First-principles data

| compound | system | method | remark | result |
|---|---|---|---|---|
| free-standing Al<sub>2</sub>O<sub>3</sub>(100) (θ parent phase, C2/m, thickness of 6 cation layers) | 1 × (3 O → 2 N) per face per 33 Å² cell, 2×1 surface cell, indices w.r.t. the 11.8 × 2.9 × 5.6 Å cell | r²SCAN+rVV10 | not checked against measurements | effective co-ordination number of cation layer 1, counting inwards from each face and averaging the two 3.8; effective co-ordination number of cation layer 2, counting inwards from each face and averaging the two 4.5; effective co-ordination number of cation layer 3, counting inwards from each face and averaging the two 4.9 |
| unsupported 3-cation-layer (001) slab cleaved from ferroelectric o-ZrO<sub>2</sub> (Pca21) | polar axis [001], no adsorbates | r²SCAN+rVV10 | not checked against measurements; it may have no barrier to the lower form; only metastable | effective coordination number (ECN) in cation layer 1, counting from the positively polarised face 4.7; effective coordination number (ECN) in cation layer 2, counting from the positively polarised face 6.2; effective coordination number (ECN) in cation layer 3, counting from the positively polarised face 5.0 |